Calculated properties

According to r2SCAN+U, Ac2CdMnO6 in C2/m has a formation enthalpy of -2.79 eV/atom. At the r²SCAN level, NiCoY2Si4 in Amm2 shows a formation enthalpy of -0.82 eV/atom.